Simulation summary

Bi1 Sb3 Te6 [Cm] was studied in PBE+D3(BJ), where its volume equals 32.0 Å³ per atom.